- a-InGaZnO4, Zn atom (bonded to 6 O at 1.95 to 2.27 Å), defect-free quenched configuration #7: r²SCAN (remark: such values missed their lab check; a learned potential made the glass) ⁶⁷Zn quadrupole coupling constant (C_Q) -18.8 MHz, asymmetry parameter of the nuclear quadrupole interaction 0.51